DFT results

According to PBEsol, the band of the bend of OH bonded to Si (mixed with the motion of the slab's own bonds; the 3rd highest in wavenumber of 3 such; one mode per cell) at the reacting site before the step O-H* + Hf(NEtMe)4 → O-Hf(NEtMe)3* + HNEtMe on amorphous SiO2 with 4.1 OH per nm² (1.5 nm² cell) (remark: not checked against measurements; one small patch, and a learned potential made the glass; less sure, as it couples to atoms that were held) has an IR intensity per cell with the field normal to the surface of 14 km/mol.